Simulation summary

ωB97M(2) with measured sublimation enthalpies and rev-vdW-DF2's formation energy of the solid gives the reaction of gaseous ScBr₃ with 5/2 SiH₃Cl(g) to give solid ScSi, 3/2 SiBr₂(g), 5/2 H₂(g) and 5/2 HCl(g) (remark: the same calculation in ωB97M-V missed its lab check) a reaction enthalpy at 298 K of 4.12 eV.
rev-vdW-DF2 predicts that the band of the symmetric B-H stretch of BH2 bonded to Si and Sn (one mode per cell) at the reacting site after the step BH3(g) → BH2* + H* (at the two atoms of one dimer (bare Si and bare Sn)) on (2×1) reconstruction of clean Si(001) (2.4 nm² cell) (remark: the product may have lower forms) has a mean bond distance of the stretching bonds of 1.208 Å.
r2SCAN+rVV10 gives a top Sc atom (originally bonded to 5 F) carrying 3 NH2 (the surface has 3 F fewer) on ScF3(100) at its fivefold site (1.62 nm² cell) (remark: a state may be metastable; includes a rearrangement of the surface) a Bader charge on Sc of 2.17 e, a net Bader charge of all ligands of -1.84 e, an outward shift of the Sc atom of -0.01 Å, a shortest Sc-surface bond distance, d_min of 2.04 Å and a Nb(Sc–surface), remaining of 3.
PBE0-D4//rev-vdW-DF2 predicts that solid Sr(C5Me5)2(thf)2 (molecular crystal, space group C2/c, 4 formula units per primitive cell) (remark: the same calculation in rev-vdW-DF2 missed its lab check on differences between like compounds) has a subl. enthalpy (298 K) of 145.4 kJ mol⁻¹.
LAK on r2SCAN geometries predicts that a Zn atom (bonded to 4 O; 3.91 Å from the defect) at an O vacancy (charge 0; the missing O was bonded to 4 Zn; nearest metals Zn at 1.6 Å, Zn at 1.7 Å, Zn at 1.8 Å, Zn at 1.8 Å and Ga at 3.5 Å) in amorphous In-Ga-Zn oxide (In:Ga:Zn = 1:1:4) (remark: such values missed their lab check; a learned potential made the glass) has a ⁶⁷Zn quadrupolar coupling constant C_Q of 12.4 MHz.
TASK gives B on Si's site with added H near the interface of pseudomorphic Si0.75Ge0.25 on Si(001) (7.6 Å into the Si0.75Ge0.25 from interface 1) (remark: one site in one model; shallow levels aren't counted) an equilibrium defect charge state across the full band gap of Si₀.₇₅Ge₀.₂₅ of 0.00 e.
r2SCAN+rVV10//rev-vdW-DF2 predicts that the reaction TaHCp2(NH)* → TaHCp2* + NH* on N-terminated ε-TaN(10-11) (remark: the same calculation in rev-vdW-DF2 missed its lab check) has an ETS − EIS, with the adsorbed reactant as initial state of 0.74 eV.
HSE06 predicts that Si substituting for Hf at the (101) twin boundary in monoclinic HfO₂ (charge 0, one solute atom per 0.82 nm²) (remark: not checked against measurements) has a solute segregation energy to the energetically preferred site from a substitutional site in bulk HfO₂ (negative if bound) of -1.16 eV.